| Formula | Space group | Functional | Result |
|---|---|---|---|
| Ta2VRu | Fm-3m | r²SCAN | modulus of rigidity (G) 100 GPa; E 263 GPa; Poisson ratio (ν) 0.31; crystallographic density Dx 13.7 g/cc; bulk modulus 232 GPa; universal anisotropy index A^U 0.20 |
| Na₂Cu₂NpSe₄ | C2/m | r²SCAN | net magnetic moment μ 0.00 μ_B/atom |
| Ba2NiRhIn6 | R-3m | r²SCAN | unscreened Drude plasma energy 2.36 eV; minimum Drude plasma frequency over polarization directions 2.27 eV; lowest plasmon energy 10.95 eV; Q_LSP (−ε′/ε″) at 633 nm 0.23; solar absorptivity of the opaque material 41 %; daylight transmittance of a 10 nm film 22 % |
| InVSe₂ | Cm | r2SCAN+rVV10 | ΔE_hull 126 meV per atom; cohesive energy Ec 3.98 eV atom⁻¹; crystallographic density Dx 5.73 g/cc |
| Ti₂NiAl | I4/mmm | r²SCAN | modulus of rigidity (G) 67.0 GPa; E 173 GPa; Poisson ratio (ν) 0.29; crystallographic density Dx 5.17 g/cc; bulk modulus 135 GPa; universal anisotropy index A^U 0.96 |
| cobaltoblödite (Na₂Co(SO₄)₂·4H₂O) | - | r2SCAN+U | energy separation to the next valence band of the same spin 0.00 eV; energy separation between the spin-up and spin-down valence-band maxima 0.24 eV |
| Cu₂Au₅Zn₂ | C2/m | r²SCAN | optical absorption per unit volume of a small spherical particle in water between 400 and 700 nm 23 μm²/μm³; optical absorption per unit volume of a small spherical particle in water between 700 and 1350 nm 2.0 μm²/μm³ |
| Bi₂IrO₆ | Pc | r²SCAN | 6s-projected electron count per Bi site in the occupied bands 1.7; Bi 6s-band center vs. EF (occupied states) -8.58 eV; 6p-projected electron count per Bi site in the occupied bands 1.3; Bi 6p-band center vs. EF (occupied states) -4.02 eV; 5d-projected electron count per Ir site in the occupied bands 6.1; Ir 5d-band center vs. EF (occupied states) -5.04 eV |
| Ca2CuSi2 | C2/m | r²SCAN | calculated energy band gap 0.00 eV |
| Y₄BiSe₂ | Cmcm | r2SCAN+rVV10 | real part of the dielectric constant at a wavelength of 633 nm -0.03; optical dielectric constant (imaginary part, 633 nm) 11 |
| Ba₂SrI₆ | P-62m | r2SCAN+rVV10 | ΔE_hull 0.0 meV per atom; cohesive energy Ec 3.73 eV atom⁻¹; crystallographic density Dx 5.21 g/cc; formation energy with SOC -2.029 eV atom⁻¹ |
| ordered Zr₀.₅Ti₀.₅Pd₂ | Cmcm | r²SCAN | avg. Bader vol. (Zr) 13.1 Å³; avg. Bader vol. (Ti) 10.3 Å³; avg. Bader vol. (Pd) 18.2 Å³ |